Computed values

Formula	Case	Theory	Average distance between the defect Al and its 2 neighbouring Si atoms in a supercell of 64 lattice sites sampled at a single k-point [Å]
diamond cubic Si	complex formed by a Fe interstitial and substitutional Al, q = +1, point group Cs	PBEsol at r²SCAN's lattice	2.410